Calculations on a defect pair of the oxygen vacancy and yttrium on the hafnium site in ferroelectric orthorhombic HfO₂ (charge +2, spin 1/2, on the O site with 3 Hf at a mean 2.10 Å, about C1 symmetry, nucleus: Hf with 7 O at 2.08 to 2.23 Å, 2.11 Å from the atom with the most spin) with DFT-HSE06 (remark: the electron may be partly the host's own; the isotropic part lacks core polarization) yield a ¹⁷⁷Hf Fermi contact hyperfine interaction of -16.3 MHz and a ¹⁷⁷Hf dipolar HFC A_dip (A∥ = A_iso + 2A_dip) of -0.46 MHz.